{"formula": "adsorbed SiH3I on Co/Si-terminated CoSi(100)", "xc": "r²SCAN+rVV10//rev-vdW-DF2", "remark": "the same calculation in rev-vdW-DF2 missed its lab check on binding energies; some starts fell apart, so it may be short-lived; the slab's lower magnetic state isn't used", "G_ads (harmonic), 10 Pa, 200 °C [eV]": -1.00, "G_ads (harmonic), 10 Pa, 300 °C [eV]": -0.74, "G_ads (harmonic), 10 Pa, 400 °C [eV]": -0.49}
{"formula": "clean Cu(111)", "case": "inhibitor layer of ethanethiol (bound by EtSH → C2H5S* + ½ H2), 1.48 nm² cell", "xc": "RPBE//r²SCAN+rVV10", "remark": "r2SCAN+rVV10 missed its lab check on layers' densities and losses", "ΔE per molecule added, θ = 4 → 4.7 nm⁻² [eV]": -0.14, "ΔE per molecule added, θ = 4.7 → 5.4 nm⁻² [eV]": -0.02, "ΔE per molecule added, θ = 5.4 → 6.1 nm⁻² [eV]": 0.12, "ΔE per molecule added, θ = 6.1 → 6.7 nm⁻² [eV]": 2.82}
{"formula": "AlAs", "case": "substitutional Pd impurity at the Al site (Pd_Al)", "xc": "HSE06", "r_min(Pd–As), charge state q = +1 [angstrom]": 2.42, "Δr(Pd) from the lattice site, q = +1 [angstrom]": 0.23, "r_min(Pd–As), charge state q = 0 [angstrom]": 2.45, "Δr(Pd) from the lattice site, q = 0 [angstrom]": 0.12, "r_min(Pd–As), charge state q = -1 [angstrom]": 2.44, "Δr(Pd) from the lattice site, q = -1 [angstrom]": 0.18}
{"formula": "PH2* dissociation to PH* and H* on the Mo/N termination of β-Mo2N(001)", "xc": "rev-vdW-DF2", "remark": "not checked against measurements; the program warned about an electronic state", "ΔE_rxn (species adsorbed separately) [eV]": -1.21}